First-principles data

r2SCAN+rVV10 gives LuSeI (space group Pmmn, No. 59) a ΔHf of -1.85 eV per atom.
hybrid DFT (HSE06) predicts that the point defect Ta_i in Mg2TaN3 (magnesium tantalum nitride) (space group C2/m, No. 12) (remark: further charges may be stable) has a trap level Et − Ev (+5/+4) of 2.08 eV, a trap depth Ec − Et (+5/+4) of 0.06 eV, a trap level Et − Ev (+4/+3) of 2.10 eV, a trap depth Ec − Et (+4/+3) of 0.04 eV, a trap level Et − Ev (+3/+2) of 2.11 eV and a trap depth Ec − Et (+3/+2) of 0.02 eV.
DD-RSH-CAM predicts that the point defect Al_Mg in ordered Mg0.5Zn0.5O (space group Pmc2_1, No. 26) has a trap level Et − Ev (+1/0) of 5.66 eV and a trap depth Ec − Et (+1/0) of 0.08 eV.
hybrid DFT (HSE06) gives the point defect V_Bi in ordered Bi2Se1.5S1.5 (space group Pmc2_1, No. 26) (site 2a at 0 0.09 0) a trap level Et − Ev (+3/+1) of 0.52 eV and a trap depth Ec − Et (+3/+1) of 1.16 eV.
DFT (r2SCAN) predicts that the BaMg2(PO4)2(01-15) surface (space group R-3, No. 148) (terminated by O over O) has a surface energy per unit area of 0.88 J/m2.
r2SCAN with HSE06 band edges predicts that the point defect O_P in LaSiP3 (space group P2_1/c, No. 14) (site 4e at 0.32 0.71 0.74, in the growth that favours it most) (remark: further charges may be stable) has an E_form at the VBM (q = +1) of 0.84 eV and an E_form at the VBM (q = -1) of 3.19 eV.
r2SCAN+rVV10 gives the (001) surface of MgCd3Te4 (space group Amm2) (ending in half a plane of Cd over 2 Te, from the bulk band edges) a VBM depth below vacuum of 5.47 eV.
r2SCAN+rVV10 predicts that the C8H4ClN2OTl(012) surface (space group P2_1/c, No. 14) (terminated by H over TlH2 and C) has a filled surface-state level above Ev of 0.10 eV, an energy of the lowest unoccupied surface state below the CBM of 0.18 eV and a mean of the two principal surface stresses (tension positive) of 0.0 N/m.
hybrid DFT (HSE06) predicts that Zr on Lu's site in Lu2WO6 (space group P212121) (site 4a at 0.01 0.1 0.47) (remark: further charges may be stable) has a trap level Et − Ev (+1/0) of 4.07 eV and a trap depth Ec − Et (+1/0) of 0.90 eV.
DFT (r2SCAN) gives the intermetallic CaCu4In(110) surface (space group F-43m, No. 216) (terminated by 2 Cu over CaCu2In and, on the other side, terminated by CaCu2In over 2 Cu) an average surface formation energy of 1.27 J/m2 and a tensile surface stress averaged over both faces and all in-plane directions of 0.7 N/m.
DFT (r2SCAN) gives a self-trapped electron polaron in V2O5 (vanadium oxide) (space group Cc, No. 9) a trapping energy of 0.19 eV, an energy level below the conduction band minimum of 0.72 eV and a lattice distortion energy of 0.53 eV.
hybrid DFT (HSE06) predicts that the (101) surface of Cu2GaBSe4 (space group I-4) (ending in Se over Ga, from the bulk band edges) has a conduction band minimum below the vacuum level of 3.46 eV.
r2SCAN+rVV10 predicts that the (001) surface of PbS3 (space group P21/m) (ending in S over S and S and, on the other side, ending in Pb over S) has an average surface formation energy of 0.18 J/m2, a cleavage energy of 23.1 meV Å⁻² and a tensile surface stress averaged over both faces and all in-plane directions of 0.0 N/m.
r2SCAN+U predicts that the NiMn(SeO4)2(10-11) surface (space group P-3m1, No. 164) (terminated by a half-occupied layer of Ni over 2 O, from the bulk band edges) has a VBM depth below vacuum of 8.59 eV.
DFT (r2SCAN) predicts that a (10-12)-oriented surface of BaZrV2O8 (barium zirconium vanadium oxide) (space group P-3m1, No. 164) (terminated by O over O, from the bulk band edges) has a conduction band minimum below the vacuum level of 4.20 eV.
r2SCAN+U predicts that a (101)-oriented surface of RbBaMnO4 (rubidium barium manganese oxide) (space group Pnma, No. 62) (terminated by 2 O over Rb) has an on-site magnetic moment μ of the outermost Mn atoms of 1.52 Bohr magnetons.